compound & symmetry & system & method & remark & result \\
\hline
substitutionally H-doped MgZnO$_{2}$ (Pmc21), H_O on 1.56% of the O sites, 6.6×10²⁰ cm⁻³ & - & ordered alloy, periodic array of neutral dopants, site beside 2 Mg and 2 Zn, at the undoped r2SCAN lattice, site symmetry m, no spin-orbit coupling & r²SCAN & the same calculation in HSE06 missed its lab check; another form is close in energy, and other methods may prefer it & electron optical effective mass 0.508 m_0; ħω_p 1.34 eV \\
AlN & - & Mg at the Al position neighboring H in an interstitial position, total magnetic moment 0 μB for q = 0 and 1 μB for q = -1, metastable configuration at q = -1 & HSE & one charge is never the lowest (negative U); one vibration describes it poorly; from an extrapolated curve; such values missed their lab check & S (q = -1, from the q = 0 geometry) 28 \\
3C-SiC & - & missing C atom neighboring H in an interstitial position, 3C polytype, charge +1, Cs but nearly C2v symmetry, atom: the defect's H, with 2 Si as neighbours & r²SCAN & - & maximum eigenvalue of the atom's 3×3 on-site Hessian block (all other atoms frozen) 8.05 eV/Å²; on-site IFC (intermediate axis, other atoms fixed) 3.31 eV/Å²; self-force constant along the softest principal axis with the rest of the lattice frozen 2.93 eV/Å²; harmonic zero-point energy difference (H minus D) 59 meV \\
bare TiSi$_{2}$ (001) substrate (C54 phase) & - & C atom (bonded to 3 F, and to Si of the surface) of intact adsorbed CF3, surface concentration Γ = 0.64 nm⁻² & PBEsol ΔSCF on r2SCAN+rVV10 geometries & not checked against measurements; the thin slab distorts; the surface is metastable, as it has a lower form & work-function-corrected C 1s binding energy shift vs. C with 4 bonded H neighbours in CH$_{4}$ vapour (Φ of the adsorbate-free surface added) 3.54 eV \\
hydroxylated anatase TiO2(001), with 4.7 terminal OH per nm² & - & N atom (in C8H25N4Ti; bonded to H, 2 C and Ti; donating an H bond to O) of reacted Ti(NMe2)4 (turned into C8H25N4Ti (with H from the slab, on O)), coverage 0.78 per nm² & r2SCAN on r2SCAN+rVV10 geometries & the real surface's full reconstruction is left out; other products may be lower & ground-state QTAIM charge of N -1.22 e; QTAIM charge of N in the presence of the core hole, including the hole's charge -1.34 e; extra electrons in the adsorbate's Bader volumes with the core hole relative to the ground state (overestimate of charge transfer) 0.11 \\
the gas-phase abstraction Al(C2H5)3 + Cl → Al(C2H4)(C2H5)2 + HCl & - & - & r2SCAN-D4//ωB97X-D3(BJ) & - & Δ$_{r}$H(298 K) -88.2 kJ/mol \\
the gas-phase dissociative ionization e⁻ + As(NHMe)3 → As(NHMe)2⁺ + NHMe + 2 e⁻ & - & - & ωB97M-V//ωB97X-D3(BJ) & not checked against measurements & thermodynamic threshold energy at 0 K 8.62 eV \\
FeSi-type RuSi & P213 & interstitial Mn & r²SCAN & this charge state isn't settled & d$_{min}$(Mn–Si), q = +2 2.13 Å; d$_{min}$(Mn–Si), q = +1 2.08 Å; d$_{min}$(Mn–Si), q = 0 2.11 Å \\
the reaction TiCpCl3* → Ti(cyclo[CCHCHCHCH])Cl3* + H* on Al-terminated Al3Ti(110) precovered with 17.1 Al per nm² & - & 1.4 nm² cell & optB88-vdW//rev-vdW-DF2 & the same calculation in rev-vdW-DF2 missed its lab check on clean surfaces' barriers; the surface itself rearranges; the barrier may be too low, as DFT didn't follow the whole path; DFT didn't follow the whole path & energy of the activated complex relative to the reactant in the gas phase -0.10 eV; difference in gas-referenced transition-state energy between the covered and clean surfaces (covered − clean) -0.17 eV \\
(O$_{2}$)_i in a-InGaZnO$_{4}$ & - & averaged over sites bordering voids & r²SCAN & a learned potential made the glass; not checked against measurements; it may sooner change its charge at most sites; a lower hop is often missed; one hop doesn't show how mobile it is; the sites that gave a value needn't be typical & lowest single-hop migration barrier of O$_{2}$ in charge state 0 1.77 eV \\
a-In-Zn-O (cation ratio In:Zn = 1:1) & - & O atom (bonded to 3 In; 3.48 Å from the defect) at interstitial H (charge +1; as a hydroxyl; nearest metals In at 2.6 Å, In at 2.7 Å, In at 2.8 Å, Zn at 3.0 Å and In at 3.1 Å) & HSE06 on r2SCAN geometries & such values missed their lab check; a learned potential made the glass & ¹⁷O quadrupolar coupling constant C_Q 2.57 MHz \\
nonpolar o-phase (Pbcn) Hf$_{0.5}$Zr$_{0.5}$O$_{2}$ (111) film with 5 layers of metal ions and vacuum on both sides & - & top and bottom each with 2 replacement(s) of one O by 2 F per 48 Å² cell, alternating atomic layers of Hf and Zr, (hkl) in the 4.9 × 5.7 × 5.2 Å setting & r2SCAN+rVV10 & not checked against measurements & percent change in the distance between cation planes 1 and 2 with respect to the bulk (counting from the side with the higher vacuum level) 0.7 %; percent change in the distance between cation planes 2 and 3 with respect to the bulk (counting from the side with the higher vacuum level) 0.2 %; percent change in the distance between cation planes 3 and 4 with respect to the bulk (counting from the side with the higher vacuum level) 0.2 %; percent change in the distance between cation planes 4 and 5 with respect to the bulk (counting from the side with the higher vacuum level) 0.6 % \\
a-SiO_x with x = 1.75 (simulation cell: Si$_{40}$O$_{70}$) & - & reaction Si-Si + HCl → Si-Cl + H-Si of one molecule with one Si-Si bond, attack on Si bonded to 3 O and 1 Si at one representative 2.34 Å bond, displacing Si bonded to 3 O and 1 Si at 102°, 115° and 120° to the breaking bond & PBE0-D3(BJ) on r2SCAN+rVV10 geometries & not checked against measurements; the glass is a bond-switching model & initial-state energy (molecule next to the bond) referenced to the free gas and the bare glass -0.21 eV \\
otherwise clean Ge(001)-2×1 & - & reaction CH3* → CH2* + H* (decomposition of an adsorbed fragment; the group's H moves to a surface Ge atom that is bonded to its site, and its C atom bonds to a surface Ge atom that is bonded to its site) at neighbouring atoms of two dimers in one row (Ge-CH3 and Ge-H), 2.56 nm² cell & rev-vdW-DF2//r2SCAN+rVV10 & r2SCAN+rVV10 missed its lab check on barriers & forward activation energy 1.81 eV; activation energy for the back reaction 1.23 eV \\
ScI$_{3}$(ad) → ScI$_{2}$(ad) + I(ad) on Al/Sc-terminated Al$_{3}$Sc(111) precovered with C$_{2}$H$_{5}$ at 5.2 × 10¹⁴ cm⁻² & - & lateral cell area: 1.16 nm² & r2SCAN+rVV10//rev-vdW-DF2 & the same calculation in rev-vdW-DF2 missed its lab check on clean surfaces' barriers; the layer rearranges into a higher form than its reference, and a lower one may exist; getting through the layer probably has a higher barrier; only an estimate, as no saddle converged; it binds differently on the clean surface & difference in gas-referenced transition-state energy between the covered and clean surfaces (covered − clean) 2.59 eV \\
individual Ru adatom on Pt(111) in the presence of 0.25 ML of coadsorbed I & - & - & GGA-PBEsol & the same calculation in r2SCAN+rVV10 missed its lab check on metal adatoms; the adatom is metastable, as it's lower once it enters or rearranges the surface; functionals disagree on its spin; the added element's arrangement is assumed & energy change on adsorbing an isolated atom on the surface (negative if bound) -6.032 eV \\
TiAlN2 & I41/amd & interstitial Ar, most stable site, Ar takes a site of N and pushes that atom out, Ar next to 3 Al and 5 N and 3 Ti, host N displaced off the lattice sites & r²SCAN & - & QTAIM atomic charge q(Ar) -0.29 e; Ar Bader volume 13.3 Å³ \\
polar orthorhombic HfO$_{2}$ (space group 29) with cation-site Y at 6.25% and compensating O vacancies on 1.56% of the O sublattice & - & Hf$_{30}$Y$_{2}$O$_{63}$ SQS (one configuration), (111) film strained biaxially by +1%, collective polarization reversal, o-t-o path & LDA & the same calculation in r2SCAN+rVV10 missed its lab check; the tetragonal structure is distorted; real films switch at far lower fields & forward intrinsic coercive field (maximum-slope estimate from the switching path) 13.9 MV/cm; homogeneous-switching coercive field from the path's steepest slope, backward 11.6 MV/cm \\
gaseous Ru(C20H28) (C20H28 has SMILES CC(C)(C)C([c-]1cccc1)C([c-]1cccc1)C(C)(C)C) & - & from the crystal with space group Pbca, 8 formula units per primitive cell & rev-vdW-DF2 & - & μ 1.27 D; mean r(Ru–C) 2.171 Å \\
amorphous In-Ga-Zn-O (In:Ga:Zn = 1:4:1) & - & Zn atom (bonded to 4 O; 2.56 Å from the defect) at an O vacancy holding two H (charge +2; as one H on metal and a hydroxyl; the missing O was bonded to 2 Ga and 1 Zn; nearest metals Ga at 1.8 Å, Ga at 1.9 Å, Zn at 2.6 Å, Ga at 2.9 Å and Ga at 3.7 Å) & r²SCAN & such values missed their lab check; a learned potential made the glass & ⁶⁷Zn quadrupole coupling C_Q (eQV_zz/h) 26.2 MHz; electric-field-gradient (EFG) asymmetry η 0.53 \\
clean Co(0001) & - & Ti atom (in Cl3Ti; bonded to 3 Cl, and to 2 Co of the surface) of the adsorbed product of the step TiCl4 → TiCl3* + Cl*, surface concentration Γ = 1.19 nm⁻² & r2SCAN on r2SCAN+rVV10 geometries & the product may have lower forms & ground-state QTAIM charge of Ti 1.65 e; QTAIM charge of Ti in the presence of the core hole, including the hole's charge 1.28 e; ground-state spin moment on the titanium atom -0.48 Bohr magnetons; m$_{spin}$ at the Ti site (core hole present) -2.13 Bohr magnetons; extra electrons in the adsorbate's Bader volumes with the core hole relative to the ground state (overestimate of charge transfer) 1.31 \\
CuZn & Pm-3m & in tension along [111], other stresses relaxed & r²SCAN & - & interatomic distance of the most elongated Cu-Zn neighbor pair at 0% strain in tension 2.528 Å; interatomic distance of the most elongated Cu-Zn neighbor pair at 1% strain in tension 2.553 Å; interatomic distance of the most elongated Cu-Zn neighbor pair at 2.5% strain in tension 2.591 Å \\
the reaction 5 MoCl5(g) + 37 SiHCl3(g) → Mo5Si3(s) + 34 SiCl4(g) + 37/2 H2(g) & - & - & optB88-vdW//rev-vdW-DF2 & this method missed its lab check, putting depositions too far uphill & electronic energy change of the reaction, ΔE -16.28 eV; reaction free energy at 200 °C with each gas at 1 bar -18.97 eV; reaction free energy at 300 °C with each gas at 1 bar -19.38 eV; reaction free energy at 400 °C with each gas at 1 bar -19.80 eV \\
clean Ru(0001) & - & one impact of a neutral 25 eV Cl atom, θ = 0° from the surface normal, impact parameter b = 0.77 Å (Ru, top layer) and 1.30 Å (Ru, depth 2.0 Å), T$_{slab}$ = 0 K, depth = 0 at the topmost host atom, negative above & r2SCAN molecular dynamics & one trajectory, not a mean & E$_{kin}$ of the projectile at 0.7 fs 26.89 eV; E$_{kin}$ of the projectile at 5.9 fs 27.97 eV; E$_{kin}$ of the projectile at 11 fs 28.37 eV; E$_{kin}$ of the projectile at 16.3 fs 20.52 eV; E$_{kin}$ of the projectile at 20.2 fs 8.79 eV; E$_{kin}$ of the projectile at 24.1 fs 10.47 eV \\